Calculated properties

## Ag (Im$\bar{3}$m)
WC results
density of states within about 0.2 eV of the Fermi level: 0.278 states/eV per atom
mean Fermi velocity: 13.93 10⁵ m/s
elastic constant C11: 115.5 GPa
elastic constant C12: 123.2 GPa
elastic constant C44: 74.04 GPa

## Ge3Sn2C3 (P3m1)
r2SCAN meta-GGA results
density of states within about 0.2 eV of the Fermi level: 0.168 states/eV per atom

## Ta$_2$TiCN$_2$ (Pm)
rSCAN results
density of states within about 0.2 eV of the Fermi level: 0.340 states/eV per atom

## MnRh3B2C2 (P-6m2), +2.4% uniaxial strain along [0001], other dimensions held
PW91 results
density of states within about 0.2 eV of the Fermi level: 0.303 states/eV per atom